Calculations on an O atom (bonded to 3 In and 1 Ga; 3.02 Å from the defect) at an O vacancy (charge +2; the missing O was bonded to 1 In, 1 Ga and 1 Zn; nearest metals Zn at 2.0 Å, In at 2.3 Å, Ga at 2.5 Å, Zn at 3.1 Å and In at 3.3 Å) in a-InGaZnO₄ model prepared by cooling at 270 K/ps with r2SCAN (remark: such values missed their lab check; a learned potential made the glass) yield a ¹⁷O NMR quadrupolar coupling parameter C_Q of 2.50 MHz and a quadrupole asymmetry parameter η of 0.68.

With LAK on r²SCAN geometries, we obtain for an O atom (bonded to 1 Ga and 3 Zn; 2.76 Å from the defect) at an O vacancy (charge 0; the missing O was bonded to 2 Ga and 1 Zn; nearest metals Ga at 1.3 Å, Ga at 1.7 Å, Zn at 2.3 Å, Ga at 3.1 Å and Zn at 3.1 Å) in a-In–Ga–Zn–O with cation ratio In:Ga:Zn = 1:3:6 (remark: such values missed their lab check; a learned potential made the glass) a ¹⁷O NMR quadrupolar coupling parameter C_Q of 1.99 MHz.

With r2SCAN, we obtain for an O atom (bonded to 1 In, 1 Ga and 2 Zn; 2.84 Å from the defect) at an O vacancy (charge +2; the missing O was bonded to 1 In, 1 Ga and 2 Zn; nearest metals Zn at 2.4 Å, In at 2.5 Å, Zn at 2.7 Å, Zn at 2.9 Å and Ga at 3.0 Å) in a-In–Ga–Zn–O with cation ratio In:Ga:Zn = 1:1:2 (remark: such values missed their lab check; a learned potential made the glass; includes a lasting rearrangement of the glass; the sign means little, as η is near 1) a ¹⁷O NMR quadrupolar coupling parameter C_Q of 3.46 MHz and a quadrupole asymmetry parameter η of 0.94.

With r2SCAN, we obtain for an O atom (bonded to 2 In and 1 Ga at 1.90 to 2.14 Å) in a-In–Ga–Zn–O with cation ratio In:Ga:Zn = 1:3:2 (defect-free, quenched sample 2) (remark: such values missed their lab check; a learned potential made the glass) a ¹⁷O NMR quadrupolar coupling parameter C_Q of 5.86 MHz and a quadrupole asymmetry parameter η of 0.40.

With HSE06 on r²SCAN geometries, we obtain for an O atom (bonded to 2 In and 1 Zn; 2.96 Å from the defect) at interstitial H (charge -1; as H on metal; nearest metals Zn at 1.6 Å, In at 2.1 Å, Ga at 2.7 Å, In at 2.8 Å and In at 3.3 Å) in a-In–Ga–Zn–O with cation ratio In:Ga:Zn = 2:2:1 (remark: such values missed their lab check; a learned potential made the glass; usually not the lowest form at this charge; includes a lasting rearrangement of the glass) a ¹⁷O NMR quadrupolar coupling parameter C_Q of 5.09 MHz.

With r²SCAN with semicore states, we obtain for an O atom (bonded to 4 In at 2.18 to 2.30 Å) in a-In–Ga–Zn–O with cation ratio In:Ga:Zn = 3:1:1 (defect-free, quenched sample 2) (remark: such values missed their lab check; a learned potential made the glass) a ¹⁷O NMR quadrupolar coupling parameter C_Q of 2.36 MHz.